Computed values

| compound | symmetry | method | result |
|---|---|---|---|
| B3AlSb4 | Pm | HISS | computed smallest direct gap 0.838 eV |
| Zn2SbBr | I-42d | r2SCAN meta-GGA | E_f -0.41 eV/atom |
| AgSn2 | Fm-3m | HSEsol | min. optical phonon freq. at Γ (imag. as negative) 94.45 cm⁻¹ |
| Zn2PbO4 | Cmmm | r2SCAN meta-GGA | mean atomic volume 12.6 A^3/atom |